Simulation summary

K₃SbBr₆ [R-3, #148] was studied in r²SCAN+rVV10, where its quadrupole coupling eQV_zz of ¹²¹Sb equals 0.13 mm/s.
Rb₂NaSbCl₆ [I4/m, #87] was studied in r²SCAN+rVV10, where its quadrupole coupling eQV_zz of ¹²¹Sb equals 0.61 mm/s.
Sb(SO₄)Cl [P-1, #2] was studied in r²SCAN+rVV10, where its quadrupole coupling eQV_zz of ¹²¹Sb equals 16.67 mm/s.